{"compound": "In0.8125Ga0.1875P/In0.6875Al0.3125As0.875P0.125 on In0.625Al0.375As(001)", "method": "HSE06+SOC", "electron barrier from the first layer into the second [eV]": -0.0437, "hole barrier from the first layer into the second [eV]": -0.132, "calculated first layer's gap [eV]": 1.28, "calculated second layer's gap [eV]": 1.10}
{"compound": "cubic GaN (110)/cubic RuSi (110) heterojunction", "method": "r2SCAN+rVV10 with HSE06 band edges", "valence offset (film less substrate) [eV]": -2.47, "conduction offset (film less substrate) [eV]": -0.165}
{"compound": "Y (0001)/single-layer GaTe contact", "method": "r2SCAN+rVV10 with HSE06 band edges", "remark": "the sheet didn't stay whole; this method failed a lab check: a barrier's change between two contacts, against spectra", "electron barrier [eV]": 1.01, "hole barrier [eV]": 1.12}
{"compound": "cubic ScPd3 (100) on top of cubic BN (100)", "method": "r2SCAN+rVV10", "shortest distance across [Å]": 2.03, "interface dipole [eV]": -3.00}
{"compound": "tetragonal Cu2ZnGeS4 (001) on top of orthorhombic Sb2S3 (100)", "method": "r2SCAN+rVV10", "work of separation [J/m²]": 0.361, "shortest distance across [Å]": 2.24, "interface dipole [eV]": 0.512}
{"compound": "L21 Co2FeGa (111) on top of orthorhombic PdSi (101)", "method": "r2SCAN+rVV10", "work of separation [J/m²]": 4.78, "shortest distance across [Å]": 2.26, "contact potential [eV]": -0.573}
{"compound": "tetragonal AlInAs2 (100) [zincblende (110)] on top of tetragonal InGaAs2 (100) [zincblende (110)]", "method": "r2SCAN+rVV10", "work of separation [J/m²]": 1.72, "shortest distance across [Å]": 2.46, "interface dipole [eV]": -0.0314}
{"compound": "ZnS0.6875Te0.3125/ZnSe on ZnSe(110)", "method": "HSE06+SOC", "electron barrier from the first layer into the second [eV]": -0.0233, "hole barrier from the first layer into the second [eV]": 0.386, "calculated first layer's gap [eV]": 1.96, "calculated second layer's gap [eV]": 2.32}
{"compound": "Pnma MoGe2(001) on Fm-3m SrS(100)", "method": "r2SCAN+rVV10 with HSE06 band edges", "remark": "this method failed a lab check: a barrier's change between two metals on one substrate", "electron barrier [eV]": 1.09, "hole barrier [eV]": 2.32}
{"compound": "tetragonal NbAs (101) on top of β-MoTe2 (001)", "method": "r2SCAN+rVV10", "work of separation [J/m²]": 1.02, "shortest distance across [Å]": 2.71, "contact potential [eV]": -0.287}
{"compound": "monoclinic Ba3P14 (10-1)/wurtz-stannite Cu2CdSiS4 (110) heterojunction, fit 2", "method": "r2SCAN+rVV10 with HSE06 band edges", "valence offset (film less substrate) [eV]": -0.453, "conduction offset (film less substrate) [eV]": -0.376}
{"compound": "monolayer SnS2 stacked on monolayer MoO3", "method": "r2SCAN+rVV10 with HSE06 band edges", "remark": "this method failed a lab check: barrier for holes", "hole barrier from the lower sheet into the upper [eV]": -2.05}
{"compound": "amorphous Si0.8Zn0.2O1.8 on 4H-SiC", "method": "r²SCAN", "remark": "a learned potential made the glass", "insulator density [g/cm³]": 2.58, "insulator's optical permittivity": 2.26}
{"compound": "α-Al (111) on top of cubic Rb2Se (111)", "method": "r2SCAN+rVV10", "remark": "this method failed a lab check: work of separation", "work of separation [J/m²]": 0.317}
{"compound": "Fd-3m C(110) on Fd-3m ZnRh2O4(110)", "method": "r2SCAN+rVV10", "shortest distance across [Å]": 1.37}
{"compound": "chalcopyrite MgGeAs2 (110)/rhombohedral RbSmO2 (10-11) heterojunction", "method": "r2SCAN+rVV10 with HSE06 band edges", "remark": "4f levels left out", "valence offset (film less substrate) [eV]": 2.67, "conduction offset (film less substrate) [eV]": -0.703}